First-principles data

When the reaction [C6H5N]H* + Mo(NtBu)2(NMe2)2 → [C6H5N]Mo(NtBu)2(NMe2)* + HNMe2 (Mo(NtBu)2(NMe2)2 = bis(tert-butylimido)bis(dimethylamido)molybdenum) at a full inhibitor layer of aniline (bound by aniline → C6H6N* + ½ H2; 2.0 per nm²) on bare W(110) surface (10 Pa gas pressure, 1.48 nm² cell) is calculated with transition-state theory on rev-vdW-DF2//r2SCAN+rVV10 (remark: not checked against measurements; from a constrained structure, not a true saddle; with estimated vibrations), the activation energy of the reaction from the adsorbed state, from the local Arrhenius slope at 250 °C is 0.21 eV, the log10 of the first-order rate constant for reaction of the adsorbed species, in s⁻¹, at 250 °C is 7.2, the log10(k$_{rev}$/s⁻¹) at 250 °C is 9.6 and the lg of the reactive collision probability at the surface at 250 °C is -4.4. We ran transition-state theory on optB88-vdW//r2SCAN+rVV10 on the reaction RuCp2 → C10H9Ru* + H* (by C-H scission; RuCp2 = bis(cyclopentadienyl)ruthenium) at a full inhibitor layer of butanal (bound by butanal → C4H7O* + ½ H2; 3.8 per nm²), less one molecule per cell, on bare Ru(0001) surface (10 Pa gas pressure, 1.57 nm² cell) (remark: not checked against measurements; the inhibitors move aside, over an unknown barrier; with estimated vibrations) and found that its activation energy of the reaction from the adsorbed state, from the local Arrhenius slope at 250 °C is 0.35 eV, its log10 of the first-order rate constant for reaction of the adsorbed species, in s⁻¹, at 250 °C is 8.7, its log10(k$_{rev}$/s⁻¹) at 250 °C is 5.2 and its lg of the reactive collision probability at the surface at 250 °C is 0.0. We ran transition-state theory on r2SCAN+rVV10 on the reaction Mo(PhEt)2 → C16H19Mo* + H* (by C-H scission; Mo(PhEt)2 = bis(ethylbenzene)molybdenum) at a full inhibitor layer of (dimethylamino)trimethylsilane (bound by SiMe3(NMe2) → SiC5H14N* + ½ H2; 2.0 per nm²), less one molecule per cell, on bare Mo(110) surface (10 Pa gas pressure, 1.54 nm² cell) (remark: not checked against measurements; with estimated vibrations) and found that its activation energy of the reaction from the adsorbed state, from the local Arrhenius slope at 250 °C is 0.12 eV, its log10 of the frequency factor for reaction of the adsorbed molecule in s⁻¹ at 250 °C is 13.1, its log10 of the first-order rate constant for reaction of the adsorbed species, in s⁻¹, at 250 °C is 11.9 and its log10(k$_{rev}$/s⁻¹) at 250 °C is 9.5. We ran transition-state theory on r2SCAN+rVV10 on the reaction [C4H10N]H* + HfCp(NMe2)3 → [C4H10N]Hf(C5H5)(NMe2)2* + HNMe2 (HfCp(NMe2)3 = (cyclopentadienyl)tris(dimethylamido)hafnium) at a full inhibitor layer of butylamine (bound by BuNH2 → C4H11N*; 1.7 per nm²), less one molecule per cell, on amorphous Si$_{3}$N$_{4}$ with 4.3×10¹⁴ cm⁻² NH$_{2}$ and 4.3×10¹⁴ cm⁻² NH (10 Pa gas pressure, 1.16 nm² cell) (remark: not checked against measurements; its edge-sharing tetrahedra may be unusually reactive; one patch of a glass that a learned potential made; the slab has a lower form; with estimated vibrations) and found that its activation energy of the reaction from the adsorbed state, from the local Arrhenius slope at 250 °C is 0.59 eV, its log10 of the frequency factor for reaction of the adsorbed molecule in s⁻¹ at 250 °C is 11.8, its log10 of the first-order rate constant for reaction of the adsorbed species, in s⁻¹, at 250 °C is 6.1, its log10(k$_{rev}$/s⁻¹) at 250 °C is 12.4 and its lg of the reactive collision probability at the surface at 250 °C is -2.8. When the reaction O-H* + InCp → O-In* + CpH (InCp = (cyclopentadienyl)indium) at a full inhibitor layer of (dimethylamino)trimethylsilane (bound by SiMe3(NMe2) + H* → SiC3H9* + C2H7N; 2.8 per nm²) on amorphous SiO$_{2}$ surface bearing 4.1 OH groups per nm² (10 Pa gas pressure, 1.45 nm² cell) is calculated with transition-state theory on optB88-vdW//r2SCAN+rVV10 (remark: not checked against measurements; one patch of a glass that a learned potential made; the slab has a lower form; with estimated vibrations), the activation energy of the reaction from the adsorbed state, from the local Arrhenius slope at 250 °C is 1.40 eV, the log10 of the first-order rate constant for reaction of the adsorbed species, in s⁻¹, at 250 °C is -0.4, the log10(k$_{rev}$/s⁻¹) at 250 °C is 1.2 and the lg of the reactive collision probability at the surface at 250 °C is -12.0. When the reaction HfCp(NMe2)3 → C11H22HfN3* + H* (by C-H scission; HfCp(NMe2)3 = (cyclopentadienyl)tris(dimethylamido)hafnium) at a full inhibitor layer of pivalic acid (bound by tBuCOOH → C5H9O2* + ½ H2; 3.4 per nm²) on bare Cu(111) surface (10 Pa gas pressure, 1.48 nm² cell) is calculated with transition-state theory on rev-vdW-DF2//r2SCAN+rVV10 (remark: not checked against measurements; an unconfirmed saddle; the inhibitors move aside, over an unknown barrier; with estimated vibrations), the activation energy of the reaction from the adsorbed state, from the local Arrhenius slope at 250 °C is 1.65 eV, the log10 of the first-order rate constant for reaction of the adsorbed species, in s⁻¹, at 250 °C is -3.1 and the lg of the reactive collision probability at the surface at 250 °C is -17.8. When the reaction Ru(EtCp)2 → C14H17Ru* + H* (by C-H scission; Ru(EtCp)2 = bis(ethylcyclopentadienyl)ruthenium) at a full inhibitor layer of ethanol (bound by EtOH → C2H5O* + ½ H2; 5.4 per nm²), less one molecule per cell, on bare Co(0001) (1.47 nm² cell, gas at 10 Pa) is calculated with transition-state theory on r2SCAN+rVV10 (remark: not checked against measurements; an unconfirmed saddle; the reference layer relaxed to a lower form; with estimated vibrations), the activation energy of the reaction from the adsorbed state, from the local Arrhenius slope at 250 °C is 1.27 eV, the log10 of the frequency factor for reaction of the adsorbed molecule in s⁻¹ at 250 °C is 13.1, the log10 of the first-order rate constant for reaction of the adsorbed species, in s⁻¹, at 250 °C is 0.8, the log10(k$_{rev}$/s⁻¹) at 250 °C is 3.4 and the lg of the reactive collision probability at the surface at 250 °C is -12.7. When the reaction Ru(chd)(CO)3 → C9H7O3Ru* + H* (by C-H scission, on the surface's metal atoms; Ru(chd)(CO)3 = tricarbonyl(1,3-cyclohexadiene)ruthenium) at a full inhibitor layer of butylphosphonic acid (bound by BuPO3H2 → PC4H10O3* + ½ H2; 5.6 per nm²), less one molecule per cell, on bare TiN(100) surface (10 Pa gas pressure, 1.78 nm² cell) is calculated with transition-state theory on r2SCAN+rVV10 (remark: not checked against measurements; from a constrained structure, not a true saddle; with estimated vibrations), the activation energy of the reaction from the adsorbed state, from the local Arrhenius slope at 250 °C is 3.45 eV, the log10 of the frequency factor for reaction of the adsorbed molecule in s⁻¹ at 250 °C is 12.3, the log10 of the first-order rate constant for reaction of the adsorbed species, in s⁻¹, at 250 °C is -20.9 and the lg of the reactive collision probability at the surface at 250 °C is -34.4. We ran transition-state theory on optB88-vdW//r2SCAN+rVV10 on the reaction [C4H10O3P]* + Ru(tmm)(CO)3 → [C4H10O3P]Ru(tmm)(CO)2* + CO (Ru(tmm)(CO)3 = tricarbonyl(trimethylenemethane)ruthenium) at a full inhibitor layer of butylphosphonic acid (bound by BuPO3H2 → PC4H10O3* + H*; 3.8 per nm²), less one molecule per cell, on bare C54-TiSi$_{2}$(001) slab (10 Pa gas pressure, 1.57 nm² cell) (remark: not checked against measurements; an unconfirmed saddle; the slab has a lower form; with estimated vibrations) and found that its activation energy of the reaction from the adsorbed state, from the local Arrhenius slope at 250 °C is 1.68 eV, its log10 of the first-order rate constant for reaction of the adsorbed species, in s⁻¹, at 250 °C is -4.8, its log10(k$_{rev}$/s⁻¹) at 250 °C is 8.3 and its lg of the reactive collision probability at the surface at 250 °C is -14.7. We ran transition-state theory on HSE06-D3(BJ)//r2SCAN+rVV10 on the reaction NH2* + aniline → NHPh* + NH3 on AlN(0001), with NH2 on three in four of the top Al atoms and NH3 on the rest (1.00 nm² cell, gas at 10 Pa) (remark: r2SCAN+rVV10 missed its lab check on sticking probabilities; a higher saddle may lie on the way; the polar slab has an unscreened field; the saddle may be that of another motion) and found that its activation energy of the reaction from the adsorbed state, from the local Arrhenius slope at 250 °C is 1.92 eV, its log10 of the first-order rate constant for reaction of the adsorbed species, in s⁻¹, at 250 °C is -6.5, its log10(k$_{rev}$/s⁻¹) at 250 °C is 2.1 and its lg of the reactive collision probability at the surface at 250 °C is -18.0. When the reaction O-H* + MoCp2H2 → O-MoH2(C5H5)* + CpH (MoCp2H2 = bis(cyclopentadienyl)dihydridomolybdenum) on amorphous Al$_{2}$O$_{3}$ surface bearing 7.2 OH groups per nm² (10 Pa gas pressure, 1.11 nm² cell) is calculated with transition-state theory on rev-vdW-DF2//r2SCAN+rVV10 (remark: this method missed its lab check on sticking probabilities; one patch of a glass that a learned potential made; the slab has a lower form), the activation energy of the reaction from the adsorbed state, from the local Arrhenius slope at 250 °C is 1.51 eV, the log10 of the first-order rate constant for reaction of the adsorbed species, in s⁻¹, at 250 °C is -1.9, the log10(k$_{rev}$/s⁻¹) at 250 °C is 7.7 and the lg of the reactive collision probability at the surface at 250 °C is -10.8. When the reaction Ru(tmm)(CO)3 → Ru(tmm)(CO)2* + CO (Ru(tmm)(CO)3 = tricarbonyl(trimethylenemethane)ruthenium) at a full inhibitor layer of acetic acid (bound by AcOH + OH* → C2H3O2* + H2O; 3.4 per nm²) on amorphous WO$_{3}$, OH coverage 4.1 nm⁻² (native WOx model) (10 Pa gas pressure, 1.46 nm² cell) is calculated with transition-state theory on optB88-vdW//r2SCAN+rVV10 (remark: not checked against measurements; from a constrained structure, not a true saddle; one patch of a glass that a learned potential made; with estimated vibrations), the activation energy of the reaction from the adsorbed state, from the local Arrhenius slope at 250 °C is 1.48 eV, the log10 of the first-order rate constant for reaction of the adsorbed species, in s⁻¹, at 250 °C is -1.2, the log10(k$_{rev}$/s⁻¹) at 250 °C is 9.1 and the lg of the reactive collision probability at the surface at 250 °C is -11.6.